Computed values

tetragonal CaLa2InO in P4/mmm, neutral In-on-La antisite defect (In_La), 30-atom simulation cell by r2SCAN meta-GGA -> average outward relaxation of the first-neighbor shell around the defect 0.129 Å, largest host-atom relaxation distance 0.156 Å